Computed values

| Compound | Space group | System | Method | Remark | Work function [eV] | measured |
|---|---|---|---|---|---|---|
| FeB-type TiSi | - | (001) facet, 5.0 Å film | DFT-PBE | - | 4.30 | - |
| Pt2Mo-type MoNi2 | - | (001) facet, 7.6 Å film | DFT-PBEsol | - | 5.26 | - |
| MgCdZn2O4 | Amm2, orthorhombic | (010) facet, 4.0 Å film | DFT-PBE | - | 5.60 | - |
| PtPdGeSi | Pmn2_1, orthorhombic | (100) facet, 3.6 Å film | DFT (LDA) | - | 5.00 | - |
| CoNiGeSi | Pmn2_1, orthorhombic | (010) facet, 10.7 Å film | DFT-PBEsol | - | 4.77 | - |
| VCoSi | F-43m, cubic | (110) facet, 11.5 Å film | DFT-PBE | - | 4.41 | - |
| Fe2PCl | P4mm, tetragonal | freestanding sheet, 1 layer | rev-vdW-DF2 | doubtful | 4.91 | - |
| ordered Zr0.5Ti0.5Se2 | - | chlorine incorporated on the selenium sublattice (Cl_{Se}) (next to 2 Ti and 1 Zr) in a sheet, 1 in 24 | DFT-PBEsol | - | 5.24 | - |
| Ga2Al3 | C2/m | (010) surface, 10.3 Å film | DFT-r2SCAN | - | 4.15 | - |
| HfTe2 | P-3m1, trigonal | freestanding sheet, 2 layers | DFT (LDA) | - | 5.01 | - |
| MnP-type PtSi | - | (100) facet, 13.9 Å film | DFT-r2SCAN | - | 5.07 | PtSi (Pnma): work function 5.4 eV (approximate mid-value of reported values) |
| pyrite-type NiS2 | - | (001) facet, 5.5 Å film | DFT-PBE | - | 4.83 | - |
| ordered Ta0.5Nb0.5P | Imm2, orthorhombic | (010) facet, 10.0 Å film | HSEsol | - | 4.98 | - |
| Fe3Co2 | - | (0001) film, about 8 Å thick ({111} on the underlying cubic axes), with Ni for the outermost Co | DFT-PBEsol | - | 4.44 | - |
| W2Ag | Fmmm, orthorhombic | (001) facet, 13.9 Å film | WC | - | 5.51 | - |
| Na3Bi | Fm-3m, cubic | (110) facet, 13.4 Å film | DFT-PBE | - | 3.52 | - |